Cu<sub>5</sub>Ge<sub>2</sub>Te<sub>7</sub> (space group C2, No. 5) by r2SCAN+rVV10 -> mean Bader basin volume (Cu) 16.5 Å³, mean Bader basin volume (Ge) 21.2 Å³, mean Bader basin volume (Te) 34.1 Å³
CrZrSe<sub>3</sub> (space group R-3, No. 148) by r²SCAN -> mean Bader basin volume (Cr) 11.5 Å³, mean Bader basin volume (Zr) 14.0 Å³, mean Bader basin volume (Se) 29.2 Å³
MnPt<sub>5</sub>Cu<sub>4</sub> (space group Pmma, No. 51) by r²SCAN -> mean Bader basin volume (Mn) 9.7 Å³, mean Bader basin volume (Pt) 17.4 Å³, mean Bader basin volume (Cu) 10.0 Å³
Sr<sub>5</sub>ZrTi<sub>4</sub>O<sub>15</sub> (space group Cmmm, No. 65) by r²SCAN -> mean Bader basin volume (Sr) 15.9 Å³, mean Bader basin volume (Zr) 9.3 Å³, mean Bader basin volume (Ti) 6.7 Å³, mean Bader basin volume (O) 12.9 Å³
HgIn<sub>2</sub>Bi (space group Fm-3m, No. 225) by r2SCAN+rVV10 -> mean Bader basin volume (Hg) 28.3 Å³, mean Bader basin volume (In) 25.0 Å³, mean Bader basin volume (Bi) 32.4 Å³
La6AsP2Se3 (space group C2/m) by r2SCAN+rVV10 -> mean Bader basin volume (La) 23.0 Å³, mean Bader basin volume (As) 34.2 Å³, mean Bader basin volume (P) 32.4 Å³, mean Bader basin volume (Se) 33.8 Å³
HfZr3P4 (space group Pm-3m) by r²SCAN -> mean Bader basin volume (Hf) 13.5 Å³, mean Bader basin volume (Zr) 13.4 Å³, mean Bader basin volume (P) 23.2 Å³
Cu<sub>3</sub>Au<sub>2</sub>Al (space group Cmmm, No. 65) by r²SCAN -> mean Bader basin volume (Cu) 12.9 Å³, mean Bader basin volume (Au) 18.7 Å³, mean Bader basin volume (Al) 8.2 Å³